crystal; system; theory; remark; ¹⁷O quadrupolar coupling constant C_Q [MHz]; quadrupole asymmetry parameter η
a-InGaZnO4 (cooling rate 270 K/ps); "O atom (bonded to 1 In and 2 Ga; 2.63 Å from the defect) at an O vacancy holding one H (charge +1; as H on metal; the missing O was bonded to 2 In and 1 Zn; nearest metals Zn at 1.9 Å, In at 2.1 Å, In at 2.3 Å, Ga at 3.2 Å and Ga at 3.3 Å)"; DFT-r2SCAN; "such values missed their lab check; a learned potential made the glass"; 5.27; 0.46